First-principles data

We ran r²SCAN+rVV10 on the reaction S-S + H2O → S-OH + H-S of one molecule with one S-S bond in amorphous GeS2 (at one 2.02 Å bond picked as typical, with the attacked S bonded to 1 S and 1 Ge, and the leaving S to 1 S and 1 Ge at an angle of 105° to the bond) (remark: a learned potential made the glass; the highest of 2 saddles) and found that its ZPE correction to the barrier measured from the separated reactants (free gas and empty glass) is -0.05 eV. We ran r²SCAN+rVV10 on the reaction Ge-Ge + CH3OH → Ge-OCH3 + H-Ge of one molecule with one Ge-Ge bond in glassy GeSe (breaking one 2.55 Å bond picked to give a low-energy transition state, where the target Ge bonds to 1 Se and 3 Ge and the outgoing Ge to 3 Se and 1 Ge, making angles of 110°, 110° and 127° with the bond being broken) (remark: a learned potential made the glass; other bonds change too; the highest of 2 saddles; a higher saddle may lie on the way) and found that its ZPE correction to the barrier measured from the separated reactants (free gas and empty glass) is -0.09 eV. We ran r²SCAN+rVV10 on the reaction Si-N + HCl → Si-Cl + H-N of one molecule with one Si-N bond in glassy Si2N2O (one site chosen for a low TS energy: bond length 1.72 Å, Si under attack bound to 1 O and 3 N, departing N bound to 3 Si at 87° and 122° from the bond) (remark: a learned potential made the glass; the highest of 2 saddles; the attacked bond doesn't fully break) and found that its ZPE correction to the barrier measured from the separated reactants (free gas and empty glass) is 0.00 eV. We ran r²SCAN+rVV10 on the reaction Si-CH3 + HBr → Si-Br + CH4 of one molecule with one Si-CH3 bond in hydrogenated amorphous SiC with 42 atomic percent hydrogen (simulated as Si40C44H60) (at one 1.89 Å bond picked as typical, with the attacked Si bonded to 3 C and 1 Si, and the leaving C to 3 H and 1 Si at angles of 107°, 107° and 119° to the bond) (remark: the glass is a bond-switching model; the highest of 2 saddles; rough, as the saddle's unstable mode wasn't resolved) and found that its ZPE correction to the barrier measured from the separated reactants (free gas and empty glass) is 0.15 eV. When the reaction N-H* + Si2Cl6 → N-Si(SiCl3)Cl2* + HCl (first ligand exchange; SiCl3 = trichlorosilyl) on Si(100)-(2×1), with one NH2 and one H on each dimer, and every NH2 on the same side of the row (1.18 nm² cell) is calculated with r²SCAN+rVV10, the ZPE contribution to the barrier height measured from the separated reactants is 0.04 eV. We ran r²SCAN+rVV10 on the reaction O-AlEt2* + O3 → O-AlEt(OOOEt)* (oxidant's insertion; following O-H* + AlEt3 → O-AlEt2* + C2H6; the grafted Al is bonded to one O and one OH of the surface) on hydroxylated α-cristobalite SiO2(101) with 4.9 single silanols per nm² (cell cross-section 1.63 nm² parallel to the surface) (remark: its electronic state is in doubt) and found that its zero-point vibrational energy (ZPVE) correction to the TS energy, relative to the separated reactants is -0.02 eV.